Calculated properties

AgBiSCl$_{2}$ (Cmcm) was studied in r²SCAN, where its density equals 5.73 g/cm³, its energy above competing phases equals -21 meV/atom and its cohesive energy equals 2.90 eV/atom.